Simulation summary

DFT-HSE06 run on Se2V, 2D form, in the unit cell of MoSe2 finished: conduction band minimum below the vacuum level = 5.13 eV
DFT-PBE run on BInPSb in #156 finished: elastic stiffness coefficient c33 = 188.5 GPa, elastic stiffness coefficient c44 = 32.76 GPa, ν_H = 0.233, empirical Vickers hardness estimate = 6.816 GPa, polycrystalline longitudinal sound velocity = 5.000 km s⁻¹, isotropic aggregate V_S = 2.949 km s⁻¹
DFT-r2SCAN run on O3SiZn in #8 finished: calculated electronic band gap = 1.62 eV
DFT-r2SCAN run on CGe4Si4Sn in #8 finished: mean atomic volume = 19.8 A^3/atom
MACE-MPA-0 (machine-learned potential) run on B2FeNi in #8 finished: mean atomic volume = 7.9 A^3/atom
DFT-PBE run on Al2BaHfO6 in #155 finished: a = 5.393 angstrom, c lattice constant = 13.30 angstrom, crystallographic density D_x = 6.926 g cm⁻³, mean NN distance = 2.013 angstrom, minimum first-shell coordination distance d_min of Ba = 2.516 angstrom, longest Ba bond length in the first coordination shell = 2.877 angstrom
DFT (LDA) run on CdCl2 in R-3m finished: mean high-frequency relative permittivity = 3.627, long-wavelength index of refraction (isotropic average) = 1.904, extraordinary minus ordinary refractive index = -0.187; vs measured: refractive index 1.714 (at 589 nm, least principal value)
DFT-PBE run on BiRuFe2O6 in R3 finished: a = 5.347 angstrom, c lattice constant = 14.37 angstrom, crystallographic density D_x = 7.251 g cm⁻³, mean NN distance = 1.997 angstrom, minimum first-shell coordination distance d_min of O = 1.939 angstrom, longest O bond length in the first coordination shell = 2.193 angstrom
DFT-PBEsol run on Na3PS2Se2 in #42 finished: a = 9.578 angstrom, cell length b = 10.41 angstrom, c lattice constant = 7.170 angstrom, crystallographic density D_x = 2.993 g cm⁻³, mean NN distance = 2.386 angstrom
DFT-r2SCAN run on SnGa4Se7 in Pc finished: electron effective mass = 0.28 mₑ
DFT (LDA) run on OPb, 2D form, biaxial strain ε_∥ = -2% finished: IP = 5.16 eV
LDA+SOC run on ordered GeSe0.5Te0.5, 2D form, +2% in-plane uniaxial strain perpendicular to the shortest lattice vector, other dimensions fixed finished: conduction band minimum below the vacuum level = 3.90 eV
MACE-MPA-0 (machine-learned potential) run on CdHgSSe in #160, under uniaxial strain of -1.5% in the [0001] direction finished: strain energy = 1.216 meV atom⁻¹, uniaxial stress (+ tensile, − compressive) = -0.897 GPa
PET-OMat-S (machine-learned potential) run on N5W3Zr2 in #166 finished: formation energy = -0.64 eV/atom
DFT-r2SCAN run on Ge3Ni2 in #164 (remark: doubtful: it relaxed to a cell whose proportions differ from the given one's by over 8%) finished: mean atomic volume = 14.6 A^3/atom
vdW-DF run on GaIn2LuO6 in #146 finished: hole effective mass (harmonic mean over directions) = 2.277 mₑ